Calculated properties

Calculations on CdGaSbSe (R3m) with HSE12 yield a calculated energy gap of 1.27 eV.